Simulation summary

[PBE0@PBE] LaYAl2O6 (space group P4/mmm): calculated band gap = 5.61 eV
[LDA] monoclinic AlGa5SbAs5 (space group Pm): calculated band gap = 0.00 eV
[HSE06@PBE] InAl7N8 (space group P4/mmm): calculated band gap = 3.59 eV
[PBE] hexagonal Zn5Er (space group P6/mmm), [0001] axis strained uniaxially by -1%: calculated band gap = 0.00 eV
[r2SCAN+D3(BJ)] antifluorite dilithium sulfide (space group Fm-3m): calculated band gap = 3.86 eV
[HSE06] tetragonal LiBr2F (space group P4/mmm) (remark: doubtful: the step to a band edge, which was taken from another method's bands, may not hold here): calculated band gap = 0.95 eV
[r2SCAN] orthorhombic Pb2SbNbO6 (space group Amm2), +2.4% biaxial (001) strain at constant perpendicular cell length: calculated band gap = 1.02 eV
[PBEsol] rhombohedral ZrCdAu6Se6 (space group R3), P = 2 GPa: calculated band gap = 0.36 eV